{"compound": "near-interfacial V_O defect containing 2 added H atoms, m-HfO₂(001) on a-SiO₂", "system": "z = 0.7 Å into m-HfO₂, with z = 0 at interface 1", "method": "HISS", "remark": "one site in one model; shallow levels aren't counted; the passivant doesn't stay bonded at the defect; a nearby site is lower; a lower state of another sort isn't counted; its depth differs with its charge", "stable charge q for EF at the VBM of monoclinic HfO₂ [e]": 4, "defect charge state favoured when the Fermi level sits at the conduction-band minimum of m-HfO₂ [e]": -2}